With r2SCAN+U, we obtain for CaTi2O4-type MgCr2O4(130) surface (top layer O, then Mg) an outward shift δz of outer O atoms with respect to mid-slab of 0.06 angstrom.

Calculations on Cd vacancy in Cs2CdSn3Se8 (space group P212121) with r2SCAN+rVV10 with HSE06 band edges (remark: further charges may be stable) yield a PL band width W(300 K) for hole capture by the -2 state of 0.38 eV.

Calculations on a Mg substitutional on Al (Mg(Al)) in ordered In0.75Al0.25P (space group P-43m) with DD-RSH-CAM yield an E(0/−) - E_VBM of 0.08 eV and an E_CBM - E(0/−) of 2.00 eV.

Calculations on the (100) surface of AgNb2PS10 (space group C2/c) (ending in S over 2 S) with r2SCAN+rVV10 yield an outward shift δz of outer S atoms with respect to mid-slab of 0.02 angstrom.

With HSE06 hybrid DFT, we obtain for H at an interstitial site (H(i)) in MgBe2S3 (space group Cc) an E(+/−) - E_VBM of 2.30 eV and an E_CBM - E(+/−) of 1.82 eV.

With r2SCAN meta-GGA, we obtain for LuCuSi(0001) surface (space group P6_3/mmc) (top layer CuSi, then Lu and, on the other side, top layer Lu, then CuSi) an average surface formation energy of 1.90 J/m² and a directionally averaged mean tensile surface stress f of 1.4 N/m.

With r2SCAN+rVV10, we obtain for Na2TiCl6 (space group R-3) a calculated monolayer band gap of 2.72 eV.

With r2SCAN with HSE06 band edges, we obtain for a La substitutional on Ba (La(Ba)) in BaAgSeF (space group P4/nmm) (remark: further charges may be stable) a no. of unpaired electrons for defect charge +1 of 0.00 and a no. of unpaired electrons for defect charge 0 of 1.